Calculated properties

(010)-oriented SnGe4Si surface (space group Cm), d_slab = 6.1 Å, hydrogen termination / PBEsol / valence band maximum below the vacuum level 4.6 eV
(110)-oriented BaGeAs2 surface (space group I-42d), t_film = 13.2 Å / HSE06 / valence band maximum below the vacuum level 4.1 eV
(110)-oriented cubic elpasolite InKCs2Cl6 surface, t_film = 7.7 Å / PBEsol+D3(BJ) / valence band maximum below the vacuum level 6.3 eV
Ag2TeI6 (space group P-31m), 2D sheet, 1L / MGGAC / valence band maximum below the vacuum level 6.4 eV
(11-20)-oriented CdTlAsBr6 surface (space group P312), t_film = 6.9 Å / r2SCAN / valence band maximum below the vacuum level 7.0 eV
HfSeH2 (space group R-3m), 2D sheet, 3-layer stack / r²SCAN+D3(BJ) / valence band maximum below the vacuum level 5.8 eV
cerium disulfide (CeS2) (space group P4/nmm), (100) facet, t_film = 4.0 Å / PBEsol / valence band maximum below the vacuum level 6.7 eV
CsNaTe (space group P4/nmm), (100) surface, 13.1 Å film / r²SCAN+D4 / valence band maximum below the vacuum level 3.9 eV
(11-20)-oriented Zn2MgO3 surface (space group P-3m1), t_film = 7.5 Å / r²SCAN+D3(BJ) / valence band maximum below the vacuum level 4.9 eV
(100)-oriented AuKBr3 surface (space group C2/m), t_film = 16.2 Å / r2SCAN / valence band maximum below the vacuum level 5.8 eV
(100)-oriented ZnHg2STe2 surface (space group I-4m2), t_film = 6.5 Å / HSEsol / valence band maximum below the vacuum level 5.5 eV
InGaSSe (space group Cm), sheet, 2 layers / r²SCAN+D4 (remark: doubtful) / valence band maximum below the vacuum level 5.7 eV
americium(III) chloride (AmCl3) (space group P63/m), (0001) facet, t_film = 6.2 Å / r2SCAN / valence band maximum below the vacuum level 6.3 eV
(11-20)-oriented LiNbO3-type magnesium metastannate surface, t_film = 5.3 Å / HSE06 / valence band maximum below the vacuum level 7.4 eV
(11-20)-oriented AlGa3PAs3 surface (space group P3m1), t_film = 7.9 Å / HSE06 / valence band maximum below the vacuum level 5.8 eV
potassium trisulfide (K2S3) (space group Cmc21), (100) facet, t_film = 3.6 Å / r2SCAN / valence band maximum below the vacuum level 4.9 eV
Pd2PtTe3Se3 (space group R3), 2D sheet, 1L / r²SCAN+D3(BJ) (remark: doubtful) / valence band maximum below the vacuum level 4.8 eV
TeSe2, neutral Va_Se in a sheet, supercell of 36 atoms / SG4 (remark: doubtful: the cells may differ in a second way, such as a distortion that only some of them made, so their differences needn't come from the stated change) / valence band maximum below the vacuum level 5.2 eV
Mo2Te3Se, 2D sheet / SCAN (remark: doubtful) / valence band maximum below the vacuum level 4.9 eV
Pb3S2I2, (110)-oriented film, about 12 Å thick, orientation given in the ordered crystal's axes, with tin in place of the outermost lead / SCAN+rVV10 / valence band maximum below the vacuum level 5.8 eV
caesium hexafluorobromate (CsBrF6) (space group R-3m), (11-20) facet, t_film = 8.6 Å / HSE06 / valence band maximum below the vacuum level 8.8 eV
magnesium metatitanate (MgTiO3) (space group P-1), (100) facet, t_film = 10.0 Å / HSE06 / valence band maximum below the vacuum level 6.5 eV
NbSe2Br2 (space group C2/m), sheet, 2 layers / MS1 / valence band maximum below the vacuum level 5.4 eV
(110)-oriented Sn4Pb2S3Se3 surface (space group P2/m), t_film = 7.2 Å / r²SCAN+rVV10 / valence band maximum below the vacuum level 5.0 eV